Calculated properties

compound, symmetry, system, functional, remark, result
barium indium niobate, Fm-3m, -, "r2SCANh, of the electrons alone, at long wavelengths", -, optical birefringence 0.000; real part of the refractive index 2.082
Ag1 Cs1 La2 S4, Cmcm, (001) surface, r2SCAN+rVV10, -, specific surface energy 0.59 J/m^2
K4LiNb5O15, Pm, (10-5) surface, r2SCAN, -, specific surface energy 0.64 J/m^2
La3BiO6, R-3, (12-32) surface, r2SCAN, -, specific surface energy 0.73 J/m^2
Cs3 F8 V1, P63mc, -, r2SCAN+U, -, average volume per atom 19.2 Å³ per atom
C4 Hf1 Nb3, Pm-3m, -, r2SCAN, -, G-modulus 211 GPa; Young's modulus (Y) 512 GPa
tolovkite (IrSbS), -, (100) surface, r2SCAN, -, E_vac − E_VBM 5.10 eV
TiW3, Fm-3m, -, "r2SCAN, for the best-conducting or the mean polarisation", above a zero of ε1 at 1.90 eV that is too damped to count, energy ħω_pl of the lowest plasma resonance (highest-conductivity or mean polarisation) 15.47 eV